DFT results

Q: What does r2SCAN+rVV10 give for Fm-3m SrF2(111) on Im-3m Fe(111) (remark: this method missed its lab check)?
A: The static permittivity of the film along the normal is 6.39.

Task: estimate the r2SCAN+rVV10 result for C2/c Nb2O5(100) on P63mc MoN(11-20) (remark: it rests on a soft mode; this method missed its lab check).
Answer: static permittivity of the film along the normal 39.5

Q: What does r2SCAN+rVV10 give for P-3m1 Ca(OH)2(0001) on Im-3m Mo(110) (remark: this method missed its lab check)?
A: The static permittivity of the film along the normal is 4.32.

Task: estimate the r2SCAN+rVV10 result for Pnma SrZrO3(001) on monolayer WSe2 (remark: it rests on a soft mode; this method missed its lab check).
Answer: static permittivity of the film along the normal 31.2

Task: estimate the r2SCAN+rVV10 result for Ti(0001) (P63/mmc) with a HfO2(011) (Pbca) overlayer (remark: this method missed its lab check).
Answer: static permittivity of the film along the normal 20.0

Task: estimate the r2SCAN+rVV10 result for FeCo(110) (Pm-3m) with a La2O3(01-11) (P-3m1) (distorted by relaxation) overlayer (remark: this method missed its lab check).
Answer: static permittivity of the film along the normal 24.9

Q: What does r2SCAN+rVV10 give for Al(100) (Fm-3m) with a MgAl2O4(100) (Fd-3m) overlayer (remark: this method missed its lab check)?
A: The static permittivity of the film along the normal is 7.96.

Q: What does r2SCAN+rVV10 give for WN(0001) (P-6m2) with a ScAl3N4(010) (Cm) overlayer, which rearranged (remark: this method missed its lab check)?
A: The static permittivity of the film along the normal is 9.18.